Computed values

r2SCAN run on Heusler Ni2ZrGa finished: 450 nm reflectance = 45 %, 550 nm reflectance = 44 %, 633 nm reflectance = 49 %, 650 nm reflectance = 47 %
r2SCAN run on CaCo2SiP (I4mm) finished: 450 nm reflectance = 36 %, 550 nm reflectance = 39 %, 633 nm reflectance = 43 %, 650 nm reflectance = 45 %
r2SCAN run on Fe2P-type Mn2P finished: 450 nm reflectance = 46 %, 550 nm reflectance = 52 %, 633 nm reflectance = 54 %, 650 nm reflectance = 55 %
r2SCAN run on Sc3Hf2Zn3 (Immm) finished: 450 nm reflectance = 50 %, 550 nm reflectance = 51 %, 633 nm reflectance = 51 %, 650 nm reflectance = 51 %
r2SCAN run on InRh2Te3 (P-3m1) finished: 450 nm reflectance = 53 %, 550 nm reflectance = 52 %, 633 nm reflectance = 52 %, 650 nm reflectance = 52 %
r2SCAN run on Ta3C2P (P63/mmc) finished: 450 nm reflectance = 58 %, 550 nm reflectance = 66 %, 633 nm reflectance = 68 %, 650 nm reflectance = 68 %
r2SCAN+rVV10 run on Hg2PaCl5 (I4/mmm) finished: 450 nm reflectance = 15 %, 550 nm reflectance = 38 %, 633 nm reflectance = 39 %, 650 nm reflectance = 39 %
r2SCAN run on NdCo2B2 (P21/c) finished: 450 nm reflectance = 45 %, 550 nm reflectance = 53 %, 633 nm reflectance = 57 %, 650 nm reflectance = 57 %
r2SCAN run on Ca2Pd3PtSb4 (P-4m2) finished: 450 nm reflectance = 35 %, 550 nm reflectance = 43 %, 633 nm reflectance = 60 %, 650 nm reflectance = 63 %
r2SCAN run on Ba3Cu9Zn2 (Immm) finished: 450 nm reflectance = 50 %, 550 nm reflectance = 57 %, 633 nm reflectance = 63 %, 650 nm reflectance = 65 %
r2SCAN run on YScCu2 (P4/mmm) finished: 450 nm reflectance = 33 %, 550 nm reflectance = 40 %, 633 nm reflectance = 47 %, 650 nm reflectance = 49 %
r2SCAN run on Ni2ZnAs (P21/c) finished: 450 nm reflectance = 48 %, 550 nm reflectance = 50 %, 633 nm reflectance = 54 %, 650 nm reflectance = 54 %